thermal ALD of rhodium on Rh(111) with RhF6 as the precursor and 1,3-cyclohexadiene as the co-reactant (doses: 10 Pa for 2 s then 100 Pa for 10 s, with 5 s purges, chd: 1,3-cyclohexadiene) was studied in a mean-field microkinetic model on RPBE//rev-vdW-DF2 (worse than guessing on published processes) (remark: this model missed its lab check; saturation is unsure, as dense layers rebuild the surface; etching, with solid C favoured; that may be false, as this functional puts deposition too far uphill; etching may be this functional's error), where its net Rh GPC at 400 °C equals -1.5 atoms/nm². Within a mean-field microkinetic model on rev-vdW-DF2 (worse than guessing on published processes), thermally driven atomic layer deposition of RhSi on RhSi(011) (MnP prototype, b < a < c, Si termination) with the [Rh(η5-C5H5)(C2H4)2] half-cycle followed by the Si2H6 half-cycle (doses: 10 Pa for 2 s then 100 Pa for 10 s, with 5 s purges) (remark: this model missed its lab check; the model has no sink for the precursor's carbon, so any that stays limits growth; self-limited growth, with solid C favoured) is found to have a net Rh GPC at 300 °C of 1.5 atoms/nm², a net Si GPC at 300 °C of 2.0 atoms/nm², a net Rh GPC at 400 °C of 3.5 atoms/nm² and a net Si GPC at 400 °C of 4.7 atoms/nm². Within a mean-field microkinetic model on optB88-vdW//rev-vdW-DF2 (worse than guessing on published processes), thermal ALD of RhAl on Al/Rh-terminated RhAl(110) from Rh(C2H4)2Cp, then Al(CH3CH(CH2)CH3)3 (doses: 10 Pa for 2 s then 100 Pa for 10 s, with 5 s purges) (remark: this model missed its lab check; the model has no sink for the precursor's carbon, so any that stays limits growth; the cycles deposit an excess of the co-reactant's metal, with solid C favoured; the co-reactant alone keeps depositing its own metal) is found to have a net Rh GPC at 400 °C of 0.077 atoms/nm².